Crystal	Symmetry	Case	Method	Remark	Result	lab value
CaS	P63/mmc	+0.5% uniaxial strain along [11-20]	PBEsol	-	calculated smallest direct gap 2.622 eV	unstrained CaS (Fm-3m): smallest direct gap 5.3 eV
MnFe2Si	Fm-3m	+2.4% shear strain between [110] and [001]	LDA	-	calculated band gap 0.0 eV	-
HgAs2	Pna21	-	AM05	doubtful	hole mass (harmonic mean over directions) 0.334 m_e	-
Na2AuH5	I4mm	-	r²SCAN	-	volume 12 Å³/atom	-
Pb3Zr2HfO9	P3m1	-	r²SCAN	-	calculated smallest direct gap 3.562 eV	-
Cd3As2O8	P-1	-	HSE06	-	energy of formation -1.3 eV/atom	Cd3As2O8 (phase not stated): formation enthalpy -1934.3 kJ/mol (298.15 K)
TlSnGaF6	P3	-	PBEsol	-	static permittivity 21	-
CaSnTe2	P4/mmm	-4.5% biaxial strain in the (001) plane	r²SCAN	-	volume 30 Å³/atom	-
Ta2NbCN2	Ama2	-	SevenNet-l3i5 (machine-learned potential)	without LO-TO splitting	top optical phonon 718 cm-1	-
Ba2AlBiO6	Fm-3m	-	PBEsol	-	volume 13 Å³/atom	-
MoCuAl2	P4/mmm	-	PBEsol	-	elastic constant C12 135.8 GPa; elastic constant C13 127.6 GPa; elastic constant C33 235.4 GPa; elastic constant C44 115.2 GPa; largest spin moment on one atom 0.161 μB; Poisson's ratio (Hill average) 0.287	-
La2SnPbO2	P4mm	-	HSE06	-	highest zone-centre vibration of the computed cell 515.8 cm⁻¹; energy of mixing from LaSnO and LaPbO in the P4/nmm structure 3.047 meV/atom	-
Mg2TiO4	Imma	-	HSE06	-	calculated smallest direct gap 5.241 eV	-
YAgF4	P4/mmm	-	SCAN	doubtful: it includes the strain energy of another functional's geometry	energy of formation -3.3 eV/atom	-
SrIn2Se4	I422	on the lattice of CaIn2Se4	PBEsol	-	static permittivity 13	-
SrAg2Sn2	I4/mmm	-	HSE06	-	calculated band gap 0.0 eV	-
Ta2Ti3Mn	R-3m	-	HSE06	-	bulk modulus 171 GPa	-
Sc2Se3	R-3c	-	HSE06	-	bulk modulus 72 GPa	-
Al3NiPt4	I4/mmm	-	r²SCAN	doubtful: the cell and its end members may not have kept one structure	energy of mixing from NiPt and AlPt in the P4/mmm structure -96.88 meV/atom	-
MgHg2Se3	Cmc21	-	PET-OMAD-S (machine-learned potential)	-	bulk modulus 48 GPa	-
ordered InAs0.8Sb0.2	R3m	-	r²SCAN	without LO-TO splitting	top optical phonon 223 cm-1	-
W2CuNi	P4/mmm	-	revTPSS	-	volume 13 Å³/atom	-
ZrSi3C4	P-4m2	-	r²SCAN	doubtful	mean electron mass 0.50 m_e	-
Cs4SnPbSb4	I222	-	PBEsol	-	transverse speed of sound in a polycrystal 0.945 km/s; elastic Debye temperature 88.01 K	-